Computed values

CsVCl6 (R-3) by DFT-PBEsol -> ΔH_f -1.34 eV atom⁻¹
Y3ScC2S2 (P3m1) by DFT-HSE06 (remark: doubtful: it includes the strain energy of another functional's geometry) -> ΔH_f -1.47 eV atom⁻¹
SrSiF (R-3m) by SOGGA11 (remark: doubtful: it relaxed to a cell whose proportions differ from the given one's by over 8%) -> ΔH_f -1.99 eV atom⁻¹
HfTa2V3C3 (P3m1) by DFT-r2SCAN -> ΔH_f -0.59 eV atom⁻¹
NbWB2 (Amm2) by r2SCAN+SOC (remark: doubtful: it includes the strain energy of another functional's geometry) -> ΔH_f -0.62 eV atom⁻¹
Lu4C2SbAs (P-6m2) by PET-OMat-S (machine-learned potential) -> ΔH_f -0.77 eV atom⁻¹
MgLiCuZn (F-43m) by DFT (LDA) -> ΔH_f -0.06 eV atom⁻¹
SrSbAsO6 (P312) by DFT-PBEsol -> ΔH_f -1.94 eV atom⁻¹